Calculated properties

* PdSe2 (space group Pa-3, no. 205), (100) slab, 12.4 Å thick film: DFT-PBEsol density of states within about 0.2 eV of the Fermi level 0.462 states/eV per atom
* ThGaSi (space group I-4m2, no. 119), (100) slab, 8.3 Å thick film: DFT-PBEsol density of states within about 0.2 eV of the Fermi level 0.636 states/eV per atom
* TaNbC2 (space group P-6m2, no. 187), (11-20) slab, 9.3 Å thick film: PW91 density of states within about 0.2 eV of the Fermi level 0.659 states/eV per atom
* Fe2Si (space group P-3m1, no. 164): DFT-PBE density of states within about 0.2 eV of the Fermi level 0.577 states/eV per atom, spin polarisation near the Fermi level 53.71 %, largest spin moment on one atom 2.560 μB